Q: What does PET-OMAD-S (machine-learned potential) give for CsRb3Pb4Br12 in Im-3m (remark: doubtful: the cell and its end members may not have kept one structure)?
A: The enthalpy of mixing ΔH_mix from the Pm-3m end members CsPbBr3 and RbPbBr3 is -0.028 meV atom⁻¹.